Crystal	Case	Functional	Remark	d(O-H), q = +7 [Å]	Harmonic O-H stretch wavenumber, charge state +7 [1/cm]	Anharmonic O–H stretch-mode frequency at charge state +7 [1/cm]	Harmonic ω(O-D) at charge state +7 [1/cm]	Anharmonically corrected O-D stretch wavenumber for charge state +7 [1/cm]
C on O's site with added H near the interface of amorphous HfO2 on amorphous InGa3Zn2O8	6.8 Å into the amorphous InGa3Zn2O8 from interface 2	DFT-r2SCAN	one site in one model; the passivant doesn't stay bonded at the defect; this method missed its lab check	0.971	3664	3481	2667	2570
C on O's site with added H near the interface of amorphous HfO2 on amorphous In2O3	2.3 Å into the amorphous In2O3 from interface 1	DFT-r2SCAN	one site in one model; the passivant doesn't stay bonded at the defect; its depth differs with its charge; this method missed its lab check	0.989	3228	2892	2350	2175